Calculations on monoclinic TiS3(101) covered by chalcopyrite CaGeN2(100) with r2SCAN+rVV10 yield an ideal work of separation (W_sep) of 1.29 J/m2, a closest atomic contact across the interface of 1.69 Å and an interface dipole barrier of -0.17 eV. Calculations on rhombohedral Y6WO12(01-12) covered by orthorhombic MgSiN2(100) with r2SCAN+rVV10 yield an ideal work of separation (W_sep) of 2.19 J/m2, a closest atomic contact across the interface of 1.68 Å and an interface dipole barrier of 0.77 eV. With r2SCAN+rVV10, we obtain for P42/nmc HfO2(101) on I41/amd ScVO4(100) an ideal work of separation (W_sep) of 1.24 J/m2, a closest atomic contact across the interface of 2.05 Å and an interface dipole barrier of 0.19 eV. With r2SCAN+rVV10, we obtain for rhombohedral Bi2Te3(0001) covered by hexagonal C(0001) (remark: this method failed a lab check: work of separation) an ideal work of separation (W_sep) of 0.28 J/m2. Calculations on monoclinic Ta2O5(111) covered by monoclinic Zn3Mo2O9(10-2) with r2SCAN+rVV10 yield an ideal work of separation (W_sep) of 1.17 J/m2, a closest atomic contact across the interface of 1.97 Å and an interface dipole barrier of 0.04 eV. Calculations on β-MoTe2(001) covered by hcp Os(0001) with r2SCAN+rVV10 yield an ideal work of separation (W_sep) of 1.61 J/m2, a closest atomic contact across the interface of 2.67 Å and a Φ(film) − Φ(substrate) of 0.75 eV. With r2SCAN+rVV10, we obtain for Cmce Ga(111) on R-3m RbNdS2(10-14) (remark: this method failed a lab check: work of separation) an ideal work of separation (W_sep) of 0.74 J/m2. With r2SCAN+rVV10, we obtain for tetragonal BaHfN2(001) covered by cubic TiN(100) (remark: this method failed a lab check: work of separation) an ideal work of separation (W_sep) of 0.97 J/m2. Calculations on cubic HfC(100) covered by tetragonal Co2B(101) with r2SCAN+rVV10 yield an ideal work of separation (W_sep) of 3.66 J/m2, a closest atomic contact across the interface of 1.90 Å and a Φ(film) − Φ(substrate) of 0.33 eV. With r2SCAN+rVV10, we obtain for hexagonal MoS2(0001) covered by hexagonal TaB2(0001) (remark: this method failed a lab check: work of separation) an ideal work of separation (W_sep) of 2.35 J/m2. With r2SCAN+rVV10, we obtain for rhombohedral Y6WO12(10-11) covered by fcc Ni(111) (remark: this method failed a lab check: work of separation) an ideal work of separation (W_sep) of 1.59 J/m2. With r2SCAN+rVV10, we obtain for tetragonal AgIn5Se8(001) covered by antiperovskite Ti3AlC(100) (remark: this method failed a lab check: work of separation) an ideal work of separation (W_sep) of 2.33 J/m2.